DFT results

Task: estimate the PBE result for rhombohedral FeCoAl$_2$As$_2$ (R$\bar{3}$m, No. 166).
Answer: DOS near E$_F$ (about ±0.2 eV) 0.667 states/eV per atom, spin polarization near E$_F$ -30.14 % and largest local magnetic moment (spin contribution) 0.374 Bohr magnetons

Q: What does PBE+D4 give for hexagonal Mg$_7$Li (P$\bar{6}$m2, No. 187)?
A: The DOS near E$_F$ (about ±0.2 eV) is 0.387 states/eV per atom.

Task: estimate the PBE result for tetragonal Pt$_2$Cu$_3$Al$_5$ (P4/mmm, No. 123) ((001) in-plane biaxial strain of -0.75%) (remark: doubtful).
Answer: DOS near E$_F$ (about ±0.2 eV) 0.281 states/eV per atom

Q: What does PBEsol give for cubic caesium (Cs) (Im$\bar{3}$m, No. 229)?
A: The DOS near E$_F$ (about ±0.2 eV) is 1.274 states/eV per atom and the Fermi velocity averaged over the Fermi surface is 5.332 10⁵ m/s.

Q: What does PBEsol give for WCu (R-3m)?
A: The DOS near E$_F$ (about ±0.2 eV) is 0.615 states/eV per atom and the Fermi velocity averaged over the Fermi surface is 5.645 10⁵ m/s.

Q: What does PBEsol give for orthorhombic Ta$_2$W$_3$CN$_4$ (Amm2, No. 38) (uniaxially strained by +1% along [001], zero transverse strain)?
A: The DOS near E$_F$ (about ±0.2 eV) is 0.331 states/eV per atom, the energy relative to the unstrained structure is 2.195 meV per atom and the tension-positive uniaxial stress is 6.747 GPa.

Task: estimate the r2SCAN+rVV10 result for trigonal HfTa$_2$S$_5$Se (P3m1, No. 156).
Answer: DOS near E$_F$ (about ±0.2 eV) 0.418 states/eV per atom

Q: What does PBEsol give for NiSi (Pmmn) (+3.6% biaxial strain in the (010) plane, other dimensions held)?
A: The DOS near E$_F$ (about ±0.2 eV) is 0.306 states/eV per atom, the Fermi velocity averaged over the Fermi surface is 5.701 10⁵ m/s, the energy relative to the unstrained structure is 34.90 meV per atom and the direction-averaged in-plane stress σ$_{ip}$ (positive for tension) is 12.55 GPa.

Task: estimate the PBEsol result for orthorhombic Au$_3$Sb$_2$Sn (Cmmm, No. 65).
Answer: DOS near E$_F$ (about ±0.2 eV) 0.456 states/eV per atom

Q: What does MS2 give for tetragonal Zr$_2$NS (P4/mmm, No. 123)?
A: The DOS near E$_F$ (about ±0.2 eV) is 0.516 states/eV per atom and the Fermi velocity averaged over the Fermi surface is 8.041 10⁵ m/s.

Task: estimate the PBEsol result for monoclinic Fe$_5$Co$_2$Ni$_3$ (P2/m, No. 10) (-1% axial strain in the [010] direction).
Answer: DOS near E$_F$ (about ±0.2 eV) 0.982 states/eV per atom, spin polarization near E$_F$ -36.53 %, largest local magnetic moment (spin contribution) 2.481 Bohr magnetons, energy relative to the unstrained structure 0.680 meV per atom and tension-positive uniaxial stress -1.978 GPa

Task: estimate the LDA result for monoclinic CoNi$_3$Si$_4$ (Pm, No. 6) ((100) in-plane biaxial strain of +3%).
Answer: DOS near E$_F$ (about ±0.2 eV) 0.302 states/eV per atom

Q: What does PBEsol give for orthorhombic AlAgCu (Imma, No. 74) (keeping the MgAgCu lattice)?
A: The DOS near E$_F$ (about ±0.2 eV) is 0.295 states/eV per atom.

Task: estimate the r2SCAN+rVV10 result for tetragonal CdPbSe$_2$ (P4mm, No. 99) (at 2 GPa).
Answer: DOS near E$_F$ (about ±0.2 eV) 0.123 states/eV per atom

Task: estimate the r²SCAN result for FeB-type TiSi (Pnma) (+3% uniaxial strain along [001], other dimensions held).
Answer: DOS near E$_F$ (about ±0.2 eV) 0.307 states/eV per atom, energy relative to the unstrained structure 12.74 meV per atom and tension-positive uniaxial stress 8.772 GPa

Q: What does PBEsol give for tetragonal KCuVN$_2$ (P$\bar{4}$m2, No. 115) ((001) in-plane biaxial strain of -0.5%)?
A: The DOS near E$_F$ (about ±0.2 eV) is 0.426 states/eV per atom, the energy relative to the unstrained structure is 0.580 meV per atom and the direction-averaged in-plane stress σ$_{ip}$ (positive for tension) is -1.080 GPa.